Y substituting for Hf paired with an O vacancy at the 180° domain wall on (100) in polar orthorhombic (Pca2₁) HfO2, with the tetragonal pattern reversed and the polar layers in register, charge +1, defect at (0, 0, 0) and (0.25, -0.25, -0.25) of the non-polar parent's cell, 3-fold O site, one defect per 51 Å² of wall, wall moving with oxygen crossing the cation plane by PBEsol on r²SCAN+rVV10 geometries (remark: not checked against measurements) -> barrier for the same area of wall without the defect 0.103 eV
gaseous Ru(C2H5)Cp(CO)2 by ωB97M-V//PBE0-D3(BJ) -> ground-state spin multiplicity 1
Cu segregant at the N-terminated Ir(111)/TiN(111) coincidence interface, most stable solute position, Γ = 1/1.02 atoms/nm², 16:13 interface supercell, twisted by 13.9°, TiN lattice strained 0.8% and 0.8% by r2SCAN (remark: an idealized interface, with no sites tried inside the TiN) -> shortest Cu-N distance from the solute 2.38 Å, shortest Cu-Ir distance from the solute 2.51 Å, shortest Cu-Ti distance from the solute 2.96 Å, Bader charge of the Cu solute 0.48 e, Voronoi volume of the Cu solute 14.1 Å³
amorphous Si3N4 with 4.3 NH2 and 4.3 NH per nm², reaction N-H* + HfCpCl3 → N-Hf(C5H5)Cl2* + HCl (HfCpCl3 = trichloro(cyclopentadienyl)hafnium), 1.16 nm² cell, gas at 10 Pa by transition-state theory on HSE06-D3(BJ)//r²SCAN+rVV10 (remark: not checked against measurements; its edge-sharing tetrahedra may be unusually reactive; one patch of a glass that a learned potential made; the adsorbed by-product has given its proton to another atom; the slab has a lower form) -> Arrhenius activation energy of desorption of the gaseous product (250 °C) 0.54 eV, log10 of the rate constant of desorption of the gaseous product in s⁻¹ (250 °C) 11.4